compound, symmetry, theory, calculated band-gap energy [eV]
Sr2AgAuO4, C2/m, DFT-PBEsol, 1.5
Hf2SnS3Se3, "P3m1, trigonal", HSE06+D3(BJ), 0.9